{"formula": "rhombohedral CaBaLi2H6", "sg": "No. 146", "xc": "r2SCAN", "volumetric mass density [g/cm^3]": 2.87, "cohesive energy of the solid [eV atom⁻¹]": 2.70}
{"formula": "Er2Ni2Pb", "sg": "Cmmm", "xc": "r2SCAN", "volumetric mass density [g/cm^3]": 10.90, "E_compound − E_competing phases [meV per atom]": -8, "D(EF) [per eV per atom]": 0.57}
{"formula": "hexagonal GaZnNi3Ba", "sg": "No. 187", "xc": "r2SCAN", "volumetric mass density [g/cm^3]": 7.60, "cohesive energy of the solid [eV atom⁻¹]": 3.59, "D(EF) [per eV per atom]": 0.416}
{"formula": "tetragonal NpTe2", "sg": "No. 129", "xc": "r2SCAN", "volumetric mass density [g/cm^3]": 8.91, "E_compound − E_competing phases [meV per atom]": -23, "cohesive energy of the solid [eV atom⁻¹]": 4.22, "D(EF) [per eV per atom]": 0.21}
{"formula": "rhombohedral IrBaF6", "sg": "No. 148", "xc": "r2SCAN", "volumetric mass density [g/cm^3]": 6.43, "E_compound − E_competing phases [meV per atom]": -118, "cohesive energy of the solid [eV atom⁻¹]": 4.53}
{"formula": "tetragonal Cd2Zr", "sg": "No. 139", "xc": "r2SCAN", "volumetric mass density [g/cm^3]": 8.27, "E_compound − E_competing phases [meV per atom]": -5, "cohesive energy of the solid [eV atom⁻¹]": 2.75, "D(EF) [per eV per atom]": 0.55}
{"formula": "rhombohedral UAs", "sg": "No. 166", "xc": "r2SCAN", "volumetric mass density [g/cm^3]": 10.12, "E_compound − E_competing phases [meV per atom]": -245, "cohesive energy of the solid [eV atom⁻¹]": 5.37, "D(EF) [per eV per atom]": 0.57, "observed": "UAs (Fm-3m): cohesive energy = 1046 kJ/mol (heats of formation); UAs (NaCl type, Fm-3m): density = 10.81 g/cm³"}
{"formula": "hexagonal BeZr2As2", "sg": "No. 187", "xc": "PBE", "volumetric mass density [g/cm^3]": 6.57, "E_compound − E_competing phases [meV per atom]": 96, "cohesive energy of the solid [eV atom⁻¹]": 5.26, "D(EF) [per eV per atom]": 0.28}